First-principles data

Compound & Symmetry & Functional & Result \\
\hline
Pt$_{9}$Y$_{2}$Zr & P4/mmm & r²SCAN & C$_{11}$ 285 GPa; C$_{12}$ 161 GPa; C$_{13}$ 157 GPa; C$_{33}$ 284 GPa; C$_{44}$ 104 GPa; C$_{66}$ 106 GPa \\
Al$_{2}$Ba$_{2}$CaF$_{14}$Mg & C2/c & r²SCAN & pressure derivative of the band gap 92.9 meV/GPa; theoretical volumetric deformation potential of the energy gap -6.75 eV; theoretical dE_g^dir/d ln V -6.75 eV; modulus of hydrostatic compression 72.7 GPa \\
CuEu$_{2}$Te$_{4}$ & P-4m2 & HSE06 & theoretical E$_{g}$ 0.00 eV \\
Rb$_{3}$S$_{6}$U$_{2}$Y & C2/m & r2SCAN+rVV10 & magnetization M 0.50 μB/atom \\